Simulation summary

Crystal; System; Theory; Remark; Result
gaseous CoCp(CNMe); name: (cyclopentadienyl)(methyl isocyanide)cobalt; ωB97M-V//ωB97X-D3(BJ); -; vertical ionization energy 6.19 eV
gaseous Se(SiMe3)2; name: bis(trimethylsilyl)selenium; PBE0-D3(BJ)//ωB97X-D3(BJ); not checked against measurements; "vertical ionization energy 8.10 eV; adiabatic ionization energy 7.75 eV"
gaseous Ir(hfac)(C2H4); name: (ethylene)(hexafluoroacetylacetonato)iridium; B2GP-PLYP-D3(BJ)//ωB97X-D3(BJ); not checked against measurements; "vertical ionization energy 7.99 eV; adiabatic ionization energy 7.89 eV; vertical electron affinity 1.26 eV; adiabatic electron affinity 2.12 eV; anion vertical detachment energy 2.60 eV"
gaseous N2H4; name: hydrazine; ωB97M-V//ωB97X-D3(BJ); -; "vertical ionization energy 10.07 eV; adiabatic ionization energy 7.85 eV"
gaseous GeMe3(O2CH); name: (formato)trimethylgermane; ωB97M-V//ωB97X-D3(BJ); not checked against measurements; "vertical ionization energy 10.30 eV; adiabatic ionization energy 9.12 eV"
gaseous Rh(CO); name: carbonylrhodium; PBE0-D3(BJ)//ωB97X-D3(BJ); not checked against measurements; "vertical ionization energy 7.89 eV; adiabatic ionization energy 7.79 eV; vertical electron affinity 0.96 eV; adiabatic electron affinity 1.17 eV; anion vertical detachment energy 1.30 eV"
gaseous Mo(CO)3; name: tricarbonylmolybdenum; CCSD(T)//ωB97X-D3(BJ); -; "vertical ionization energy 8.31 eV; adiabatic ionization energy 8.09 eV"
gaseous tBuOH; name: tert-butanol; PBE0-D3(BJ)//ωB97X-D3(BJ); -; "vertical ionization energy 9.99 eV; adiabatic ionization energy 9.45 eV"
gaseous AlCl(OH2); name: aquachloroaluminium; CCSD(T)//ωB97X-D3(BJ); not checked against measurements; "vertical ionization energy 8.42 eV; adiabatic ionization energy 7.59 eV; adiabatic electron affinity (the anion is in loosely held pieces) 0.24 eV; anion vertical detachment energy (the anion is in loosely held pieces) 0.68 eV"
gaseous MgCl(OEt); name: chloro(ethoxo)magnesium; B2GP-PLYP-D3(BJ)//ωB97X-D3(BJ); not checked against measurements; "vertical ionization energy 9.91 eV; adiabatic ionization energy 9.39 eV; vertical electron affinity 0.17 eV; adiabatic electron affinity 0.70 eV; anion vertical detachment energy 1.62 eV"
gaseous PtCl2; name: platinum dichloride; ωB97M-V//ωB97X-D3(BJ); not checked against measurements; "vertical ionization energy 10.59 eV; adiabatic ionization energy 10.56 eV; vertical electron affinity 3.45 eV; adiabatic electron affinity 3.62 eV; anion vertical detachment energy 3.75 eV"
gaseous ZrOF; name: fluorooxozirconium; r2SCAN-D4//ωB97X-D3(BJ); not checked against measurements; "vertical ionization energy 7.26 eV; adiabatic ionization energy 7.19 eV; vertical electron affinity 1.15 eV; adiabatic electron affinity 1.34 eV; anion vertical detachment energy 1.37 eV"
gaseous SiMe2(NH2)2; name: diaminodimethylsilane; PBE0-D3(BJ)//ωB97X-D3(BJ); not checked against measurements; "vertical ionization energy 8.81 eV; adiabatic ionization energy 8.21 eV"
gaseous FeBr(CO)2; name: bromodicarbonyliron; B2GP-PLYP-D3(BJ)//ωB97X-D3(BJ); "not checked against measurements; a ground state's spin is unsure; spin-contaminated"; "vertical ionization energy 8.19 eV; adiabatic ionization energy 7.76 eV; vertical electron affinity 1.51 eV; adiabatic electron affinity 1.96 eV"
gaseous Zn(NH2)2; name: diamidozinc; PBE0-D3(BJ)//ωB97X-D3(BJ); not checked against measurements; "vertical ionization energy 8.85 eV; adiabatic ionization energy 8.38 eV"
gaseous InF(NH2)2; name: diamidofluoroindium; r2SCAN-D4//ωB97X-D3(BJ); not checked against measurements; "vertical ionization energy 9.26 eV; adiabatic ionization energy 8.83 eV; adiabatic electron affinity 1.12 eV; anion vertical detachment energy 2.02 eV"
gaseous RuF(CO)2; name: dicarbonylfluororuthenium; PBE0-D3(BJ)//ωB97X-D3(BJ); not checked against measurements; "vertical ionization energy 9.85 eV; vertical electron affinity 2.24 eV; adiabatic electron affinity 2.46 eV; anion vertical detachment energy 2.63 eV"
gaseous CuCp(NMe3); name: (cyclopentadienyl)(trimethylamine)copper; ωB97M-V//ωB97X-D3(BJ); "not checked against measurements; the double hybrid and the other functionals disagree"; vertical ionization energy 6.74 eV
gaseous GeMe3(NEtMe); name: (ethylmethylamino)trimethylgermane; PBE0-D3(BJ)//ωB97X-D3(BJ); not checked against measurements; "vertical ionization energy 7.46 eV; adiabatic ionization energy 6.96 eV"
gaseous TaFCl4; name: tetrachlorofluorotantalum; PBE0-D3(BJ)//ωB97X-D3(BJ); not checked against measurements; "vertical ionization energy 11.22 eV; adiabatic ionization energy 10.32 eV; vertical electron affinity 1.83 eV; adiabatic electron affinity 2.42 eV; anion vertical detachment energy 2.77 eV"
gaseous Ru(acac)3; name: tris(acetylacetonato)ruthenium; PBE0-D3(BJ)//ωB97X-D3(BJ); not checked against measurements; "vertical ionization energy 6.54 eV; adiabatic ionization energy 6.34 eV; vertical electron affinity 1.33 eV; adiabatic electron affinity 1.55 eV; anion vertical detachment energy 1.67 eV"
gaseous HSO2; name: hydridodioxosulfur; B2GP-PLYP-D3(BJ)//ωB97X-D3(BJ); not checked against measurements; "vertical ionization energy 10.50 eV; adiabatic ionization energy (the cation is rearranged) 7.93 eV; vertical electron affinity 1.91 eV; anion vertical detachment energy 2.80 eV"
gaseous AlMe2(OAc); name: (acetato)dimethylaluminium; PBE0-D3(BJ)//ωB97X-D3(BJ); not checked against measurements; "vertical ionization energy 9.47 eV; adiabatic ionization energy 8.69 eV"
gaseous CrO2Me2; name: dimethyldioxochromium; B2GP-PLYP-D3(BJ)//ωB97X-D3(BJ); "not checked against measurements; the double hybrid and the other functionals disagree; spin-contaminated; an electronic state is unsure"; vertical ionization energy 13.33 eV